First-principles data

When antipolar orthorhombic Pbca ZrO₂ with a magnesium cation fraction of 6.25% and a compensating oxygen-vacancy concentration of 3.12% of O sites (on a (111) polar-phase template at 0% epitaxial strain, in its own energetically favored orientation, one Zr₃₀Mg₂O₆₂ quasirandom configuration) is calculated with r2SCAN (remark: not checked against measurements), the ΔE relative to the polar Pca2_1 film is -2.5 meV per formula unit.